Computed values

Crystal	Case	Method	Remark	Result
TiN(111), with a full layer of O in the places of the next N, and H on one O in three	reaction O-H* + Ru(EtCp)2 → O-Ru(EtCp)* + EtCpH (Ru(EtCp)2 = bis(ethylcyclopentadienyl)ruthenium) at a full inhibitor layer of trimethoxy(propyl)silane (bound by Si(nPr)(OMe)3 + H* → SiC5H13O2* + CH4O; 1.8 per nm²), less one molecule per cell,, 1.62 nm² cell, gas at 10 Pa	transition-state theory on r2SCAN+rVV10	not checked against measurements; a higher saddle may lie on the way; with estimated vibrations	log10 of the prefactor of the reaction from the adsorbed state in s⁻¹ (250 °C) 13.5
amorphous SiO2 with 4.1×10¹⁴ OH/cm²	reaction O-H* + RuO4 → O-RuO3(OH)* at a full inhibitor layer of pivalic acid (bound by tBuCOOH + OH* → C5H9O2* + H2O; 2.8 per nm²), at a gas pressure of 10 Pa, in a 1.45 nm² simulation cell	transition-state theory on r2SCAN+rVV10	not checked against measurements; one patch of a glass that a learned potential made; the slab has a lower form; with estimated vibrations	log10 of the prefactor of the reaction from the adsorbed state in s⁻¹ (250 °C) 11.2; log10 of the rate constant of the reaction from the adsorbed state in s⁻¹ (250 °C) -2.3